Calculations on the C–O complex (C_N–O_N) in AlN (aluminum nitride) (charge 0, atom: Al with 1 C at 1.88 Å, 2 N at 1.88 Å and 1 O at 2.03 Å, 1.9 Å from the defect) with r²SCAN ΔSCF (remark: such values missed their lab check, which had only other elements) yield a core-level Al 2p binding-energy shift (relative to the perfect crystal) of -0.10 eV, an initial-state part of the Al 2p shift (relative to the perfect crystal) of -0.01 eV and a final-state (screening) part of the Al 2p shift (relative to the perfect crystal) of -0.09 eV.
With r²SCAN+rVV10, we obtain for polar orthorhombic (Pca21) HfO2 ((011) film at 0% biaxial strain, single domain, axis 1 the long one and 3 along the polarization as counted from fluorite) (remark: not checked against measurements) an elastic constant C44 of 99 GPa, an elastic constant C55 of 100 GPa and an elastic constant C66 of 143 GPa.